Simulation summary

Calculations on a (010)-oriented ordered Ta₀.₅Nb₀.₅Co surface (P2₁/m, monoclinic) (slab thickness = 5.9 Å) with LDA yield a density of states within about 0.2 eV of the Fermi level of 1.159 states/eV per atom. Calculations on a (010)-oriented BiSn₂Au₃ surface (P2₁/m, monoclinic) (slab thickness = 8.4 Å) with PBEsol yield a density of states within about 0.2 eV of the Fermi level of 0.434 states/eV per atom. Calculations on a (100) film of Mg4PdAl (about 10 Å thick) with MS-B86bl (remark: doubtful) yield a density of states within about 0.2 eV of the Fermi level of 0.442 states/eV per atom. Calculations on InY₅Te₄ (I4/m, tetragonal) with r2SCAN yield a density of states within about 0.2 eV of the Fermi level of 0.394 states/eV per atom. Calculations on the (110) surface of RuRhZnSn (F-43m) (8.7 Å film) with LDA (remark: doubtful) yield a density of states within about 0.2 eV of the Fermi level of 0.694 states/eV per atom. Calculations on a (11-20)-oriented Cu₃NiSr₂Si₂ surface (P3m1, trigonal) (slab thickness = 10.2 Å) with HSE06 yield a density of states within about 0.2 eV of the Fermi level of 0.318 states/eV per atom. With r2SCAN, we obtain for a (010)-oriented film of Ga₆NiCo₅ (t_film ≈ 12 Å, surface ∥ parent {110}_cubic, outermost Co → Ru) a density of states within about 0.2 eV of the Fermi level of 0.540 states/eV per atom. Calculations on a (110)-oriented Cu₂AgLa₈ surface (C2/m, monoclinic) (slab thickness = 14.9 Å) with PBEsol yield a density of states within about 0.2 eV of the Fermi level of 1.198 states/eV per atom. With PBEsol, we obtain for the (110) surface of SrCaAuAg (F-43m) (7.9 Å film) a density of states within about 0.2 eV of the Fermi level of 0.658 states/eV per atom. Calculations on a (110)-oriented Ni₅Si₂ surface (Cccm, orthorhombic) (slab thickness = 10.0 Å) with LDA yield a density of states within about 0.2 eV of the Fermi level of 0.699 states/eV per atom. Calculations on the (010) surface of NiIn2 (Fddd) (11.7 Å film) with r2SCAN yield a density of states within about 0.2 eV of the Fermi level of 0.443 states/eV per atom. With TM, we obtain for FeCo5 (P4/mmm) a density of states within about 0.2 eV of the Fermi level of 0.891 states/eV per atom, a spin polarisation near the Fermi level of -64.13 % and a largest spin moment on one atom of 2.484 μB. Calculations on a (001)-oriented film of NiCo₂ (t_film ≈ 10 Å, surface ∥ parent {100}_cubic, outermost Co → Ru) with HSEsol (remark: doubtful) yield a density of states within about 0.2 eV of the Fermi level of 0.234 states/eV per atom and a spin polarisation near the Fermi level of -31.24 %. Calculations on V6Ga2C (I4/mmm) with PBEsol yield a density of states within about 0.2 eV of the Fermi level of 0.829 states/eV per atom. With rev-vdW-DF2, we obtain for BiPdBaSb (Cmcm, orthorhombic) a density of states within about 0.2 eV of the Fermi level of 0.355 states/eV per atom. Calculations on an atomically thin sheet of ordered ZrSe₀.₇₅Te₁.₂₅ (Pm, monoclinic) (1L nanosheet) with rev-vdW-DF2 yield a density of states within about 0.2 eV of the Fermi level of 0.277 states/eV per atom. Calculations on the (001) surface of RuAl12 (Im-3) (11.2 Å film) with TASK yield a density of states within about 0.2 eV of the Fermi level of 0.290 states/eV per atom. With BEEF-vdW, we obtain for a (100)-oriented film of Pd₇ScGe₂ (ca. 8 Å thick, in the ordered crystal's own setting, outermost Pd sites occupied by Pt) a density of states within about 0.2 eV of the Fermi level of 0.377 states/eV per atom. With SCAN+rVV10, we obtain for AuPd₂Ba (R-3m, rhombohedral) a density of states within about 0.2 eV of the Fermi level of 0.352 states/eV per atom and a mean Fermi velocity of 8.080 10⁵ m/s. With r²SCAN+SOC, we obtain for the (11-20) surface of AuInSb (P3m1) (12.2 Å film) a density of states within about 0.2 eV of the Fermi level of 0.459 states/eV per atom. Calculations on a (001)-oriented tantalum diarsenide surface (I4/mmm, tetragonal) (slab thickness = 8.5 Å) with PBEsol yield a density of states within about 0.2 eV of the Fermi level of 0.512 states/eV per atom. Calculations on the (11-20) surface of Sc2InSe (P63/mmc) (9.1 Å film) with r2SCAN yield a density of states within about 0.2 eV of the Fermi level of 0.731 states/eV per atom. Calculations on HfZr2N (Immm) with TM yield a density of states within about 0.2 eV of the Fermi level of 0.534 states/eV per atom and a mean Fermi velocity of 3.763 10⁵ m/s. Calculations on the (100) surface of WAlO4 (Cmmm) (15.9 Å film) with WC yield a density of states within about 0.2 eV of the Fermi level of 0.114 states/eV per atom.